Computed values

| Formula | Space group | Theory | Result |
|---|---|---|---|
| NiRh$_{6}$Ir$_{2}$ | P-1, no. 2 | DFT-r2SCAN | plasma energy 4.49 eV; root mean square (RMS) electron velocity on the Fermi surface 2.85 ×10⁵ m/s; bulk resistivity × electron mean free path 7.95 ×10⁻¹⁶ Ω m²; min. plasma freq. 4.05 eV; highest plasma frequency ω$_{p}$ in any direction 4.88 eV; ρλ product along the best axis 6.59 ×10⁻¹⁶ Ω m² |
| NiRhIr$_{2}$ | C2/m, no. 12 | DFT-r2SCAN | plasma energy 6.63 eV; root mean square (RMS) electron velocity on the Fermi surface 4.80 ×10⁵ m/s; bulk resistivity × electron mean free path 6.04 ×10⁻¹⁶ Ω m²; min. plasma freq. 5.12 eV; highest plasma frequency ω$_{p}$ in any direction 7.54 eV; ρλ product along the best axis 4.91 ×10⁻¹⁶ Ω m² |
| Ba$_{2}$Ag$_{4}$Au$_{3}$In | P-4m2, no. 115 | DFT-r2SCAN | plasma energy 4.07 eV; root mean square (RMS) electron velocity on the Fermi surface 6.42 ×10⁵ m/s; bulk resistivity × electron mean free path 20.5 ×10⁻¹⁶ Ω m²; min. plasma freq. 3.97 eV; highest plasma frequency ω$_{p}$ in any direction 4.12 eV; ρλ product along the best axis 20.1 ×10⁻¹⁶ Ω m² |
| Li$_{2}$V$_{6}$O$_{13}$ | C2/m, no. 12 | r²SCAN+U | plasma energy 0.83 eV; root mean square (RMS) electron velocity on the Fermi surface 0.96 ×10⁵ m/s; bulk resistivity × electron mean free path 104 ×10⁻¹⁶ Ω m²; min. plasma freq. 0.18 eV; highest plasma frequency ω$_{p}$ in any direction 1.30 eV; ρλ product along the best axis 64.1 ×10⁻¹⁶ Ω m² |
| LaPtZnGe$_{2}$ | I-4m2, no. 119 | DFT-r2SCAN | plasma energy 4.17 eV; root mean square (RMS) electron velocity on the Fermi surface 7.32 ×10⁵ m/s; bulk resistivity × electron mean free path 21.2 ×10⁻¹⁶ Ω m²; min. plasma freq. 3.65 eV; highest plasma frequency ω$_{p}$ in any direction 4.41 eV; ρλ product along the best axis 20.2 ×10⁻¹⁶ Ω m² |
| CaMg$_{4}$Ge$_{3}$ | P4/mmm, no. 123 | DFT-r2SCAN | plasma energy 2.02 eV; root mean square (RMS) electron velocity on the Fermi surface 4.34 ×10⁵ m/s; bulk resistivity × electron mean free path 55.7 ×10⁻¹⁶ Ω m²; min. plasma freq. 1.77 eV; highest plasma frequency ω$_{p}$ in any direction 2.13 eV; ρλ product along the best axis 49.8 ×10⁻¹⁶ Ω m² |
| LaAu$_{4}$In | F-43m, no. 216 | DFT-r2SCAN | plasma energy 1.56 eV; root mean square (RMS) electron velocity on the Fermi surface 3.71 ×10⁵ m/s; bulk resistivity × electron mean free path 79.0 ×10⁻¹⁶ Ω m² |
| NH$_{4}$AgCl$_{3}$ | P-4m2, no. 115 | DFT-r2SCAN | plasma energy 3.30 eV; root mean square (RMS) electron velocity on the Fermi surface 6.68 ×10⁵ m/s; bulk resistivity × electron mean free path 30.2 ×10⁻¹⁶ Ω m²; min. plasma freq. 3.26 eV; highest plasma frequency ω$_{p}$ in any direction 3.39 eV; ρλ product along the best axis 29.4 ×10⁻¹⁶ Ω m² |